Computed values

With DFT (r2SCAN), we obtain for the (001) surface plane of MoSi₃W₂ [P4/nmm, #129] a specific surface energy of 2.40 J/m^2.
With DFT (r2SCAN), we obtain for tetrafluorogermane [I4̄3m, #217] a formation energy of -2.53 eV/atom.
Calculations on FMnO₃Ti [Cc, #9] with r2SCAN+U yield a maximum local magnetic moment of 3.37 Bohr magnetons, a magnetization of 0.72 T and a magnetic energy difference ΔE = E_other − EFM (lowest-energy other order) of 3 meV per magnetic atom.
Calculations on MnN₅Zr₃ [Cm, #8] with DFT (r2SCAN) yield a ρ of 5.49 g/cm^3 and an atomization energy per atom of 6.40 eV/atom.
With DFT (r2SCAN), we obtain for MoNiSi [Pnma, #62] a mean atomic volume of 12.6 Å³ per atom.
Calculations on zirconium oxycarbonate [P1̄, #2] with r2SCAN+rVV10 yield a ρ of 3.59 g/cm^3, an E_compound − E_competing phases of 72 meV per atom and an atomization energy per atom of 6.70 eV/atom.
Calculations on the (231) surface plane of Co₄Pt [I4/m, #87] with DFT (r2SCAN) yield a specific surface energy of 2.21 J/m^2.
With PBEsol+DMFT at 600 K, we obtain for LTO lanthanum copper oxide (double counting: following, kelvin: 600) a magnetic-ion contribution to the states at the poorer edge of the DMFT gap (0 if there is no gap or a wide band sets it) of 61 %.